Q: What does r2SCAN meta-GGA give for zirconium substituting for molybdenum in Mo3Si (Pm-3n, cubic)?
A: The QTAIM atomic charge q(Zr) is 1.21 e, the μ(Zr) is 0 μ_B, the relaxation volume is 5.3 Å^3, the minimum Zr-Mo distance is 2.48 Å and the minimum Zr-Si distance is 2.77 Å.

Q: What does r2SCAN on r2SCAN+rVV10 geometries give for a surface Zr atom (bonded to 6 O, and to N of the adsorbate; 1.1 Å below the adsorbate-free surface's top heavy atom) beside the adsorbed product of the step O-H* + Ta(NtBu)(NEt2)3 → O-Ta(NtBu)(NEt2)2* + HNEt2 on hydroxylated (-111) surface of monoclinic ZrO2 with 4.5 bridging OH groups per nm² (coverage 0.75 per nm²) (remark: the product may have lower forms)?
A: The Bader charge on Zr in the ground state is 2.65 e and the atoms-in-molecules (AIM) charge on Zr with the core vacancy present and its charge counted is 2.65 e.

Q: What does r2SCAN meta-GGA give for a pair made of tungsten substituting for hafnium and zirconium substituting for hafnium in monoclinic HfO2 (P21/c, monoclinic) (charge +2, atom: Zr with 7 O at 2.04 to 2.28 Å, part of the defect)?
A: The ground-state Bader charge of Zr is 2.67 e.

Task: estimate the r2SCAN meta-GGA result for zirconium substituting for niobium in NbC (Fm-3m, cubic).
Answer: QTAIM atomic charge q(Zr) 1.97 e, μ(Zr) 0 μ_B, relaxation volume 3.1 Å^3 and minimum Zr-C distance 2.27 Å

Task: estimate the r2SCAN meta-GGA result for a pair made of yttrium substituting for lanthanum and zirconium substituting for lanthanum in hexagonal La2O3 (charge +1, on the O site with 4 La at 2.37 to 2.45 Å, atom: Zr with 6 O at 2.11 to 2.21 Å, part of the defect).
Answer: ground-state Bader charge of Zr 2.60 e